formula	symmetry	system	functional	remark	result
A-type lanthanum oxide	-	Ge dopant on a La site complexed with a F dopant on an O site, charge -1, spin 1/2, on the O site with 4 La at a mean 2.39 Å, about C1 symmetry, nucleus: F with 3 La at 2.45 to 2.50 Å and 2 O at 2.79 to 2.80 Å, part of the defect, 3.21 Å from the atom with the most spin	r²SCAN on HSE06 geometries	this charge is never the stable one	spin density integrated over the atom's Voronoi cell 0.005 electrons
the first intermediate in the aqueous cleavage of the Si-Si bond of SiF3-SiH(SiH3)2 (a cluster model of silicon) by water	-	3 further explicit waters, in pure water, associative path; at this point: adduct	B3LYP-D4/C-PCM	-	length of the Si–Si bond to the leaving group 2.338 Å; Si–O distance to the incoming group 1.739 Å; new bond–leaving group bond angle 119 degrees
α-cristobalite SiO2(101) surface with 4.9 single silanol groups per nm²	-	adsorbed product of the step O-Ga(NMe2)2* + H → O-Ga(NMe2)* + HNMe2 (earlier: Ga(NMe2)3 monomer binds at O-H and loses NMe2 as HNMe2), θ = 0.61 nm⁻²	r²SCAN on r²SCAN+rVV10 geometries	the product may have lower forms	adsorption-induced vacuum level shift ΔE_vac (relative to the surface without adsorbate) -0.49 eV
α-Al2O3	R-3c	La on Al's site next to interstitial O, charge +1, spin 1/2, about C1 symmetry, nucleus: La with 11 O at 2.12 to 3.04 Å, part of the defect, 2.56 Å from the atom with the most spin	DD-PBE0 on HSE06 geometries	the isotropic part lacks core polarization	isotropic hyperfine constant a_iso of ¹³⁹La -23.2 MHz; lanthanum-139 axial hyperfine parameter b (with A∥ = a + 2b) -1.22 MHz
adsorbate-free Au (111) facet	-	Cl atom (bonded to 3 Au of the surface) of the adsorbed product of the step SiH2Cl2 → SiH2Cl* + Cl*, θ = 0.86 nm⁻²	r²SCAN+rVV10	the real surface's full reconstruction is left out; the product may have lower forms	shortest Cl–Au bond length to the surface 2.63 Å; largest Cl(adsorbate)–Au(surface) bond distance 2.64 Å; height h above the top non-H atom of the adsorbate-free slab 1.9 Å
cubic cadmium telluride	-	Mo dopant on a Cd site, spin-polarized, total moment 2 μB at charge state +2 and 3 μB at charge state +1	DFT (r2SCAN)	such values missed their lab check	emission FWHM at 0 K for electron capture in charge state +2 0.11 eV
antipolar Pbca phase of Hf0.75Zr0.25O2 with Ba substituted on 6.25% of the cation sites and 3.12% of the O sites vacant for charge compensation	-	unstressed, disorder represented by a single Hf23Zr7Ba2O62 quasirandom cell	r²SCAN+rVV10	-	ECN(O) 3.2; average bond distance of O to its bonded neighbors 2.129 Å
Sb-for-Si substitution at the coincidence interface of TiN(001) on tetragonal MoSi2(110)	-	most open Si site substituted (one solute per 1.06 nm²), 6:12 commensurate cells, misorientation 1.7°, TiN strains 2.7% and -3.8%	DFT (r2SCAN)	not checked against measurements; an idealized interface, with no sites tried inside the TiN	energy of the segregated solute minus that of the solute on a substitutional site in bulk MoSi2 -1.06 eV
LuCu2	Imma	-	r²SCAN+SOC	not checked against measurements	G/A (ballistic) across (001) 0.520 ×10¹⁵ S/m²; G/A (ballistic) across (100) 0.760 ×10¹⁵ S/m²; G/A (ballistic) across (010) 0.523 ×10¹⁵ S/m²; G/A (ballistic) across (110) 0.747 ×10¹⁵ S/m²; G/A (ballistic) across (101) 0.708 ×10¹⁵ S/m²; G/A (ballistic) across (011) 0.525 ×10¹⁵ S/m²
ring cyclo[C(CH3)(SiCl3)CHCHCHCH] going to MeCp plus SiCl3, all adsorbed, on the Sc/Si-terminated ScSi(010) facet (axes c < a < b)	-	-	RPBE//rev-vdW-DF2	not checked against measurements	energy change of the surface reaction, each species adsorbed on its own -3.06 eV
CH3CH2CH3 adsorbed on Ir(100)	-	-	rev-vdW-DF2	-	zero-point energy change on adsorption (ΔZPE) -0.04 eV; net Bader charge of the adsorbate 0.06 e; ΔΦ upon adsorption (1 adsorbate per 1.19 nm²) -0.48 eV; highest adsorbate normal-mode frequency (harmonic approximation) 3003 1/cm
MoP (molybdenum phosphide)	P-6m2	Si dopant on a Mo site, rich limits from the elemental reference phases or the onset of spontaneous vacancy formation, neglecting secondary compound phases	PBEsol on r²SCAN geometries	not checked against measurements	solution energy of Si under Mo-rich conditions, relative to bulk Si 3.76 eV; solution energy of Si under P-rich conditions, relative to bulk Si 2.23 eV
the aqueous cleavage of the Si-N bond of Si(NHSiH3)F2-NHSiH3 (a cluster model of silicon nitride) by water (helped by NH3)	-	3 further explicit waters, etchant at 1 mol/L, associative path	ωB97M-V/C-PCM//B3LYP-D4	this method missed its lab check; in ωB97M-V/SMD it lies below a neighboring minimum, so is no barrier from that side	ΔG‡ for H transfer via TS3 measured from the separated reactants at 25 °C 14.4 kJ/mol; G_rel of the 4th TS (Si–N bond-breaking step, 25 °C, separated reactants as reference) 24.2 kJ/mol
clean, distorted cubic TaN(100) surface	-	surface Ta atom (bonded to 5 N, and to N of the adsorbate; 0.3 Å below the adsorbate-free surface's top heavy atom) beside intact adsorbed NO, θ = 0.65 nm⁻²	PBEsol ΔSCF on r²SCAN+rVV10 geometries	its lab check passed, but had no case like this; the thin slab distorts; the surface is metastable, as it has a lower form; the slab is probably too thin, so it may be 0.4 eV off; a bond of the surface opens	Ta 4f7/2 binding energy shift relative to the substrate peak 0.01 eV
anatase cell of 16 TiO2 units with 1 Dy and 1 Ta occupying Ti positions	-	stress-free P1 structure, lowest-energy arrangement identified	r²SCAN+rVV10	not checked against measurements	shortest lattice parameter 3.806 Å; intermediate lattice parameter 3.808 Å; longest unit-cell edge 9.718 Å; V/f.u. 35.21 Å^3; maximum displacement d_max from ideal sites 0.26 Å
O vacancy close to the SiO2/Al0.25Ga0.75N interface for the two polar orientations of Al0.25Ga0.75N	-	1.1 Å into the amorphous SiO2 from interface 2, the N face, (000-1), of Al0.25Ga0.75N against SiO2, total charge 0, reaction: Si-Si + a free H atom → Si• + H-Si, or a bridge of H	HISS + transition-state theory with a kT/h prefactor	one path at one site in one model; not checked against measurements	decadic logarithm of the forward rate constant in 1/s, corrected for zero-point energy, at 125 °C 0.2; decadic logarithm of the forward rate constant in 1/s, corrected for zero-point energy, at 400 °C 5.6; zero-point-corrected log10 of the reverse reaction rate in s⁻¹ at 125 °C -11.2; zero-point-corrected log10 of the reverse reaction rate in s⁻¹ at 400 °C -1.1